DFT results

compound, symmetry, system, functional, remark, result
gaseous PdF(acac)⁻, -, anion of: (acetylacetonato)fluoropalladium, ωB97M-V//ωB97X-D3(BJ), -, multiplicity of the electronic ground state 2
o-hafnium oxide, "Pca21, No. 29", "W atom occupying a Hf lattice site, net spin moment: 0 μB for charge +2, 1 μB for charge +1", DD-r2SCAN, such values missed their lab check, "E(q = +2, Req of q = +1) − E(q = +2, Req of q = +2) 1.01 eV; electron–phonon coupling strength (Huang–Rhys factor) in charge state +2, from the geometry of charge state +1 22; effective phonon energy ħΩ in charge state +2, along the +2/+1 configuration coordinate 39 meV; E(q = +1, Req of q = +2) − E(q = +1, Req of q = +1) 1.02 eV; electron–phonon coupling strength (Huang–Rhys factor) in charge state +1, from the geometry of charge state +2 23; effective phonon energy ħΩ in charge state +1, along the +2/+1 configuration coordinate 38 meV"
SiClI(CH3)2 + HI → SiClI2CH3 + CH4 (gas-phase protonolysis), -, -, transition-state theory with Eckart tunneling on ωB97M-V//ωB97X-D3(BJ), this method missed its lab check on rates, log10 k_HPL at 100 °C (k in cm³/molecule/s) -40.2; log10 k_HPL at 200 °C (k in cm³/molecule/s) -34.7; log10 k_HPL at 300 °C (k in cm³/molecule/s) -31.0; log10 k_HPL at 400 °C (k in cm³/molecule/s) -28.4
CH(a) → C(a) + H(a) over the Al/Ru-terminated RuAl(110) facet, -, -, harmonic transition-state theory on RPBE//rev-vdW-DF2, -, "base-10 logarithm of the forward reaction rate constant in s⁻¹ at 200 °C 3.7; base-10 logarithm of the forward reaction rate constant in s⁻¹ at 300 °C 5.4; base-10 logarithm of the forward reaction rate constant in s⁻¹ at 400 °C 6.6; log10(k_rev/s⁻¹) at 300 °C, per site at unit coverages 4.7"
otherwise clean GaN(11-20), -, "reaction N2H4(g) + H* → N2H3* + H2(g) (exchange with a surface group; the molecule's H atom bonds to the surface group's H atom, and the rest of the molecule stays on the surface) at a surface Ga atom, 1.14 nm² cell", r2SCAN+rVV10, charges from the smooth valence density, transition-state Bader charge of the reacting gallium atom 1.55 e; transition-state Bader charge of the reacting nitrogen atom -0.88 e
ordered AlSb0.5As0.5, "P-4m2, No. 115", "Sn atom occupying an As lattice site, atomically ordered alloy", r2SCAN+rVV10 with HSE06 band edges, "not converged with the cell's size; spin-orbit coupling matters here, and is left out; a charge may not be stable; this method missed its lab check", (+/0) thermodynamic transition level above the valence band edge 0.07 eV; (+/0) thermodynamic transition level below the conduction band edge 1.26 eV
the reaction Rh(acac)(cod)* → Rh(cod)* + acac* on Rh(211) precovered with 7.9 O per nm², -, "1.78 nm² cell, acac: acetylacetonate, cod: 1,5-cyclooctadiene", harmonic transition-state theory on rev-vdW-DF2, "this method missed its lab check on clean surfaces' barriers; any barrier to entering the layer is left out; only an estimate, as no saddle converged; may be too fast, as any rise to the separated fragments isn't counted", log10 of the unblocked reaction probability per gas-surface encounter at 300 °C (no blocking by the layer) 0.0
HfSiO4 (hafnium silicate), "I41/amd, No. 141", "Ti–La complex (Ti_Hf–La_Hf), charge +1, spin 1, about C1 symmetry, nucleus: Hf with 8 O at 2.04 to 2.29 Å, 8.56 Å from the atom with the most spin", HSE06, the isotropic part lacks core polarization, Hf-177 isotropic HFCC -9.01 MHz; dipolar ¹⁷⁷Hf hyperfine coupling constant T (A∥ = a_iso + 2T) -0.30 MHz
Ru(0001) with no preadsorbed species, -, "band of the C-H stretch of CH3 bonded to N (the 2nd highest in wavenumber of 4 such; 4 modes per cell) at the reacting site after the step Ti(NMe2)4 → Ti(NMe2)3* + NMe2*, cell area 1.0 nm²", r2SCAN+rVV10, such values missed their lab check in r2SCAN+rVV10; the product may have lower forms, intensity-weighted band centre (harmonic) 2962 cm-1; anharmonic frequency (Morse estimate) 2815 cm-1; harmonic wavenumber ν̃ of the deuterated analogue (D instead of H) 2177 cm-1
bixbyite In2O3, Ia-3, "Hg on In's site, on the In site with 6 O neighbours at a mean 2.19 Å, net spin 1 μB at charge 0 and 0 μB at charge -1", HSE06, "the host also self-traps holes; from an extrapolated curve; such barriers missed their lab check, and real ones can be far lower", "classical hole-capture energy barrier from the crossing of the configuration-coordinate curves, initial charge -1 0.27 eV"
"zinc and silicon co-doped GaN, hexagonal BN-like polymorph with planarity enforced, 8.33% and 8.33% of cation sites respectively", -, "on a wurtzite-phase (0001) template at +2% epitaxial strain, single quasirandom Ga40Zn4Si4N48 supercell", LDA, not checked against measurements, relative energy with respect to the wurtzite film 451.0 meV per formula unit
Ga-Zn-O in the amorphous phase (Ga:Zn at. ratio 2:1), -, "O atom (bonded to 3 Ga; 2.20 Å from the defect) at an O vacancy holding two H (charge +2; as one H on metal and a hydroxyl; the missing O was bonded to 2 Ga and 1 Zn; nearest metals Zn at 1.7 Å, Ga at 1.8 Å, Ga at 3.1 Å, Ga at 3.3 Å and Ga at 3.3 Å)", r2SCAN, "not checked against measurements; a learned potential made the glass; includes a lasting rearrangement of the glass; without the cell's charged background, about 0.2 eV higher per unit of positive charge; with the core hole its sign may differ", "ΔEB(O 1s, initial state) with respect to the pristine-film O average 0.60 eV; initial-state oxygen 1s core-electron binding energy minus that of the same atom without the defect 0.27 eV"
amorphous-phase Ga2O3, -, "O vacancy holding one H (charge 0; as H on metal; the missing O was bonded to 3 Ga; nearest metals Ga at 1.5 Å, Ga at 2.0 Å, Ga at 3.0 Å, Ga at 3.2 Å and Ga at 3.3 Å)", r2SCAN, not checked against measurements; a learned potential made the glass; this form is never the stable one in HSE06, "rms width of the whole ESR spectrum from In, Ga and H hyperfine coupling 91.1 mT; root-mean-square width of the entire electron spin resonance spectrum arising from indium, gallium and hydrogen hyperfine interactions (neglecting the nucleus that broadens it most) 43.3 mT; spin-density participation ratio normalised to a cell of about 180 atoms 0.040"
bilayer of GaSe-type GaInS2 (S-In-Ga-S from the bottom) on GaSe in AbbA BccB stacking, -, "registry given bottom first, anions in caps, strained to a shared lattice constant a", rev-vdW-DF2, not checked against measurements; sensitive to the choice of valence shells, distance from the top atomic plane of the lower layer to the bottom atomic plane of the upper layer 3.098 Å
quartz (silica), "P3221, No. 154", "O–Hf complex (O_i–Hf_Si), charge +2, spin 1, about C1 symmetry, nucleus: O with 1 O at 1.22 Å, part of the defect and with the most spin", r2SCAN on HSE06 geometries, -, ¹⁷O quadrupolar coupling constant CQ -8.72 MHz; Voronoi spin population of the atom 1.132 electrons
SiO2 on (001) silicon (model 3), -, "Si atom (bonded to 2 O at 1.65 Å, 1 B at 1.98 Å and 1 Si at 2.41 Å; bonded to the added B; 0.5 Å into the amorphous SiO2 from the interface) at a Si dangling bond (backed by three Si, a centre of the Pb family) with B in place of the Si (charge 0; 1.2 Å into the Si from the interface) in a stack", PBEsol ΔSCF on HSE06 geometries, atoms' shifts narrowly missed their lab check; one small model of the interface; the frozen core made Si's shifts 12% too large in test molecules; includes this model's interface dipole, Si 2p binding energy minus its mean over interior atoms of the silicon without the defect 1.50 eV; Si 2p initial-state shift with respect to the average binding energy in the interior of the silicon without the defect 0.81 eV; final-state relaxation part of the Si 2p chemical shift vs. the average line inside defect-free silicon 0.69 eV